Compound  Functional  Remark  Ir-Br distance to the leaving ligand in the reactant [Å]  Total Wiberg-Mayer bond order to the leaving ligand  Relaxed force constant of the bond that breaks [N/m]  Bader charge on the leaving ligand in the reactant [e]  Electronic dissociation energy to unrelaxed fragments [kJ/mol]
gas-phase reaction IrBr3 → IrBr2 + Br  PBE0-D3(BJ)  a ground state's spin is unsure  2.311  0.98  269  -0.17  240